| Crystal | Space group | Case | Method | Remark | Result | experiment |
|---|---|---|---|---|---|---|
| B1 ScS | - | - | PET-OMAD-S (machine-learned potential) | - | formation enthalpy -2.03 eV atom⁻¹ | formation enthalpy -413 kJ/mol (NaCl type, 298 K) |
| Sc<sub>2</sub>GaN<sub>3</sub> | Immm | - | DFT-PBEsol | - | bulk modulus 213 GPa | - |
| Li<sub>4</sub>Zn<sub>4</sub>P<sub>3</sub>N | P-43m | - | DFT-PBEsol | doubtful: the gap is so narrow that the bands may be inverted | hole effective mass (harmonic mean over directions) 0.168 m0 | - |
| SnSi<sub>3</sub> | P3m1 | biaxial ε<sub>∥</sub> = -2%, (0001) plane | DFT-r2SCAN | - | strain component in the direction normal to (0001) 0.670 % | - |
| TaZr2C2N | P3m1 | on the lattice of HfZr2C2N | DFT-PBE | - | DOS within ~0.2 eV of E<sub>F</sub> 0.305 states/eV per atom | - |
| YScGaN3 | P3m1 | - | DFT-PBEsol | - | density ρ 5.870 g/cc; mean nearest-neighbour distance 2.237 Å; lattice parameter a 3.231 Å; cell length c 7.685 Å; average of the 6 shortest interatomic distances from the Ga site 2.199 Å | - |
| Ag<sub>2</sub>Ga<sub>3</sub> | P-3m1 | - | PET-OMat-S (machine-learned potential) | without LO-TO splitting | highest phonon wavenumber at q = 0 (without LO–TO splitting) 165 cm⁻¹ | - |
| Rb<sub>2</sub>SiF<sub>6</sub> | Fm-3m | - | r2SCAN+rVV10 | - | calculated energy gap 8.20 eV | - |